Calculated properties

When an H atom (neighbours In at 1.75 Å (which has 5 O); nearest O at 2.41 and 2.73 Å) at an O vacancy holding one H (charge -1; as H on metal; the missing O was bonded to 2 In and 1 Ga; nearest metals Ga at 1.5 Å, In at 1.8 Å, In at 2.3 Å, Zn at 3.1 Å and Zn at 3.2 Å) in a-InGaZnO4 (cooling rate 3 K/ps) is calculated with LAK on r2SCAN geometries (remark: such values missed their lab check, which had only other elements; a learned potential made the glass; it may ionize in a larger cell; metals trap two of the electrons, and in HSE06 such forms are almost never as stable as charge +1), the C_Q (e²qQ/h) of ²H is 0.061 MHz and the asymmetry parameter of the nuclear quadrupole interaction is 0.08.